DFT results

Zr2Cu in I4/mmm, (110) surface by RPBE -> E_ads(O) from RPBE -2.75 eV
Sc3CO2 in C2/m by r²SCAN -> incompressibility 181 GPa
Sr16Sc31SbO64 in Cm by r²SCAN -> formation enthalpy -3.55 eV per atom
AlTi₄SiN₂ in P6̄m2, neutral nitrogen vacancy (V_N), N-rich by r²SCAN -> energy of formation 4.63 eV
Pt2Mo-type Ni₂Mo in Immm by r2SCAN+rVV10 -> density 9.91 g/cm³, E_hull (compound itself excluded from the hull) 7 meV/atom, cohesive energy of the solid 5.32 eV per atom, DOS at EF 0.68 per eV per atom
Ir₃Co in I4/mmm, Pt as a dilute alloying solute by r²SCAN -> dilute heat of solution of Pt 0.00 eV, ΔH_sol(Pt) at saturation 0.47 eV, ΔV per Pt atom 1.1 Å3
InBiO₄ in P2/c by r²SCAN (remark: no self-trapped carrier was found) -> self-trapping energy EST for electrons 0.00 eV
ZnAg₃F₆ in P2₁/c by HSE06 (remark: or more, without spin-orbit coupling) -> largest principal hole effective mass (HSE06) 50 m0